compound  case  functional  remark  thermodynamic threshold (T = 0 K) [eV]
the gas-phase dissociative electron attachment e⁻ + Sc(allyl)3 → Sc(allyl)2 + allyl⁻  -  PBE0-D3(BJ)//ωB97X-D3(BJ)  not checked against measurements  2.41
the gas-phase ion-pair formation e⁻ + LaCl3(py) → LaCl2(py)⁺ (rearranged) + Cl⁻ + e⁻  py: pyridine  ωB97M-V//ωB97X-D3(BJ)  not checked against measurements  6.85
polar dissociation of an isolated TeCl(NiPr2) molecule to Te(NiPr2)⁺ and Cl⁻ by electron impact  -  CCSD(T)//ωB97X-D3(BJ)  not checked against measurements; a ground state's spin is unsure  6.27
the gas-phase dissociative ionization e⁻ + TaO(OH)(OtBu)2 → TaO(OH)(OtBu) + OtBu⁺ (rearranged) + 2 e⁻  -  ωB97M-V//ωB97X-D3(BJ)  not checked against measurements  11.00
gas-phase ion-pair formation e⁻ + LaPhCl2 → LaPhCl⁺ + Cl⁻ + e⁻  -  r²SCAN-D4//ωB97X-D3(BJ)  not checked against measurements  6.98
gas-phase dissociative ionization e⁻ + YPhCl2 → YCl2⁺ + Ph + 2 e⁻  -  PBE0-D3(BJ)//ωB97X-D3(BJ)  not checked against measurements  9.90
gas-phase dissociative ionization e⁻ + PMe2(SiMe3) → PMe2 + SiMe3⁺ + 2 e⁻  -  PBE0-D3(BJ)//ωB97X-D3(BJ)  not checked against measurements  9.20
gas-phase ion-pair formation e⁻ + Co(CO)(NO)(NCMe) → Co(CO)(NO)⁻ + MeCN⁺ + e⁻  NCMe: acetonitrile  CCSD(T)//ωB97X-D3(BJ)  not checked against measurements; some of this molecule's thresholds have a large triples correction  12.02
gas-phase dissociative ionization e⁻ + Sn(NMe2) → Sn + NMe2⁺ (rearranged) + 2 e⁻  -  PBE0-D3(BJ)//ωB97X-D3(BJ)  not checked against measurements; an atom's spin-orbit lowering may be too small  8.34
gas-phase dissociative ionization e⁻ + BCl2(SMe) → BCl2 + SMe⁺ (rearranged) + 2 e⁻  -  CCSD(T)//ωB97X-D3(BJ)  not checked against measurements  12.31
gas-phase dissociative electron attachment e⁻ + NbF4(NHMe) → NbF4 + NHMe⁻  -  CCSD(T)//ωB97X-D3(BJ)  not checked against measurements  2.99
gas-phase dissociative ionization e⁻ + LaH(tBu)2 → LaH(tBu)⁺ (rearranged) + tBu + 2 e⁻  -  r²SCAN-D4//ωB97X-D3(BJ)  not checked against measurements  7.03
gas-phase ion-pair formation e⁻ + SbH(tBu)2 → SbH(tBu)⁻ + tBu⁺ + e⁻  -  ωB97M-V//ωB97X-D3(BJ)  not checked against measurements  7.42
gas-phase dissociative electron attachment e⁻ + As(NH2)(OtBu)2 → As(OtBu)2 + NH2⁻  -  ωB97M-V//ωB97X-D3(BJ)  not checked against measurements  2.43
gas-phase ion-pair formation e⁻ + Y(OH)(OiPr)2 → Y(OiPr)2⁺ + OH⁻ + e⁻  -  PBE0-D3(BJ)//ωB97X-D3(BJ)  not checked against measurements  8.79
gas-phase dissociative ionization e⁻ + CrCp(CO)2(NO) → CrCp(CO)2 + NO⁺ + 2 e⁻  -  ωB97M-V//ωB97X-D3(BJ)  not checked against measurements; far from the other functionals; the double hybrid and the other functionals disagree  11.45